Simulation summary

(2,4-dimethylpentadienyl)(ethylcyclopentadienyl)ruthenium adsorbed on a full inhibitor layer of trimethoxy(propyl)silane (bound by Si(nPr)(OMe)3 → SiC6H15O3* + ½ H2; 1.9 per nm²) on Ru (0001), bare (1.57 nm² cell, gas at 10 Pa) was studied in transition-state theory on rev-vdW-DF2//r2SCAN+rVV10 (remark: not checked against measurements; with estimated vibrations), where its log10 of the equilibrium fractional coverage by the intact molecule at 250 °C, ignoring reactions equals -9.8.
Tetrakis(dimethylamido)hafnium adsorbed on a full inhibitor layer of acetylacetone (enol) (bound by Hacac → C5H7O2* + ½ H2; 3.3 per nm²) on bare Mo(110) (1.54 nm² cell, gas at 10 Pa) was studied in transition-state theory on optB88-vdW//r2SCAN+rVV10 (remark: not checked against measurements; with estimated vibrations), where its log10 of the equilibrium fractional coverage by the intact molecule at 250 °C, ignoring reactions equals -7.1.
Within transition-state theory on rev-vdW-DF2//r2SCAN+rVV10, MoO2Cl2 adsorbed on a full inhibitor layer of 2,2,6,6-tetramethyl-3,5-heptanedione (enol) (bound by Hthd + NH2* → C11H19O2* + NH3; 1.7 per nm²), less one molecule per cell, on amorphous Si3N4 with 4.3×10¹⁴ cm⁻² NH2 and 4.3×10¹⁴ cm⁻² NH (1.16 nm² cell, gas at 10 Pa) (remark: not checked against measurements; one patch of a glass that a learned potential made; the reference layer relaxed to a lower form; the slab has a lower form; with estimated vibrations) is found to have a log10 of the equilibrium fractional coverage by the intact molecule at 400 °C, ignoring reactions of -6.2.
Within transition-state theory on HSE06-D3(BJ)//r2SCAN+rVV10, (1-ethyl-1,4-cyclohexadiene)(ethylbenzene)ruthenium adsorbed on a full inhibitor layer of trimethoxy(propyl)silane (bound by Si(nPr)(OMe)3 + H* → SiC5H13O2* + CH4O; 2.8 per nm²) on amorphous SiO2 film surface with an areal OH density of 4.1/nm² (1.45 nm² cell, gas at 10 Pa) (remark: not checked against measurements; crowded by its periodic images; one patch of a glass that a learned potential made; the slab has a lower form; with estimated vibrations) is found to have a log10 of the equilibrium fractional coverage by the intact molecule at 250 °C, ignoring reactions of -9.6.
Within transition-state theory on HSE06-D3(BJ)//r2SCAN+rVV10, methoxo(methyl)bis(methylcyclopentadienyl)hafnium adsorbed on a full inhibitor layer of butylphosphonic acid (bound by BuPO3H2 + OH* → PC4H10O3* + H2O; 3.3 per nm²) on amorphous HfO2 film surface with an areal OH density of 6.7/nm² (1.19 nm² cell, gas at 10 Pa) (remark: not checked against measurements; one patch of a glass that a learned potential made; with estimated vibrations) is found to have a log10 of the equilibrium fractional coverage by the intact molecule at 250 °C, ignoring reactions of -6.8.
Within transition-state theory on r2SCAN+rVV10, tetrakis(ethylmethylamido)hafnium adsorbed on a full inhibitor layer of aniline (bound by aniline → C6H6N* + ½ H2; 2.0 per nm²), less one molecule per cell, on bare W(110) (1.48 nm² cell, gas at 10 Pa) (remark: not checked against measurements; with estimated vibrations) is found to have a log10 of the equilibrium fractional coverage by the intact molecule at 250 °C, ignoring reactions of 0.0.
MoCl5 adsorbed on a full inhibitor layer of aniline (bound by aniline → C6H6N* + ½ H2; 4.5 per nm²) on clean (100) surface of TiN (1.78 nm² cell, gas at 10 Pa) was studied in transition-state theory on rev-vdW-DF2//r2SCAN+rVV10 (remark: not checked against measurements; it binds more strongly between the inhibitors; its electronic state is in doubt; the adsorbed precursor is ionized, so this holds only at about one per cell; with estimated vibrations), where its log10 of the equilibrium fractional coverage by the intact molecule at 400 °C, ignoring reactions equals -6.7.
Within transition-state theory on HSE06-D3(BJ)//r2SCAN+rVV10, BCl3 adsorbed on Cl-terminated Si0.5Ge0.5(100)-(2×1) (one Cl per dimer atom) (1.22 nm² cell, gas at 10 Pa) (remark: not checked against measurements; one random arrangement of the alloy) is found to have a log10 of the equilibrium fractional coverage by the intact molecule at 250 °C, ignoring reactions of -9.1.
Within transition-state theory on r2SCAN+rVV10, H2 adsorbed on amorphous Al2O3 with 7.2 OH sites per square nanometer on which Ru(dmbd)(CO)3 has released CO to leave adsorbed Ru(dmbd)(CO)2 (1.11 nm² cell, gas at 10 Pa) (remark: not checked against measurements; one patch of a glass that a learned potential made; the slab has a lower form) is found to have a log10 of the equilibrium fractional coverage by the intact molecule at 250 °C, ignoring reactions of -7.2.